When orthorhombic Mg2MoO5 (Cmcm) (at 15 GPa) is calculated with r2SCAN, the volume is 10.7 Å3/atom. We ran PBEsol on monoclinic TiSn3S6Se2 (C2) (-0.8% biaxial strain in the (100) plane) and found that its strain energy is 0.617 meV per atom and its mean in-plane stress (negative in compression) is -0.471 GPa. When tetragonal AgCuBi (I4/mmm) (-1.2% uniaxial strain along [100]) is calculated with PET-MAD-S 1.6 (machine-learned potential), the volume is 20.1 Å3/atom. We ran PBEsol on WN (Pnma) and found that its Debye temperature from elastic wave velocities is 585.0 K.